TiBaN2 (P4/nmm) | DD-r²SCANH | calculated minimum vertical band gap: 1.917 eV
TaSiC2 (Pmn21) | GGA-PBEsol (remark: without LO-TO splitting) | maximum zone-center phonon frequency (no LO-TO splitting): 757 cm-1
Bi2Ni (C2/m), at a pressure of 1 GPa | DFT-LDA | density of electronic states g(E) within roughly 0.2 eV on either side of the Fermi level: 0.465 states/eV per atom
CeNI (P4/nmm) | HSE06+D3(BJ) | lowest ω_opt(Γ) (< 0 if imaginary): 69.56 cm-1
IrRu3Sc2 (R-3m), lattice parameters set to Sc2Fe3Ir values | PBEsol+SOC | density of electronic states g(E) within roughly 0.2 eV on either side of the Fermi level: 0.740 states/eV per atom
GaV2ZrN (Cmcm) | GGA-PBEsol | incompressibility: 165 GPa
Ag3AsS2Te2 (C2) | GGA-PBEsol (remark: doubtful) | directionally averaged hole effective mass (harmonic mean): 0.239 m₀
Al6N2P2SbAs (P1) | PET-OMAD-S (machine-learned potential) | incompressibility: 94 GPa